DFT results

Within one-shot HSE06 on r2SCAN+rVV10 orbitals and geometries, a polar o-phase (Pca21) ZrO₂ (101) film with 8 layers of metal ions and vacuum on both sides (polar axis c, 1×2 cell, with 1 × (O²⁻ added on the positive face and O²⁻ taken off on the negative face) per 74 Å² cell) (remark: not checked against measurements) is found to have a surface energy (mean of both faces) of 1.62 J/m2, an energy relative to the bulk monoclinic (P21/c) phase of 530.3 meV per cation, an energy of the crystal that it was cut from relative to the bulk monoclinic (P21/c) phase of 62.4 meV per cation, an energy change from the bare film (per pair of charges put on the faces, negative if favorable) of -1.507 eV and a change in ionisation energy from the bare film (from the bulk band edge, mean of both faces) of -0.15 eV. Within HSE06 on r2SCAN+rVV10 geometries, a polar o-phase (Pca21) HfO₂ (100) film with 6 layers of metal ions and vacuum on both sides (polar axis c, with 2 HCl taken up on each face per 25 Å² cell) (remark: not checked against measurements) is found to have a surface energy (mean of both faces, relative to the crystal and free HCl at 0 K) of 0.08 J/m2, an energy relative to the bulk monoclinic (P21/c) phase and free HCl at 0 K of 93.6 meV per cation, an energy of the crystal that it was cut from relative to the bulk monoclinic (P21/c) phase of 72.4 meV per cation and an energy change from the bare film (per HCl taken up, negative if favorable) of -1.139 eV.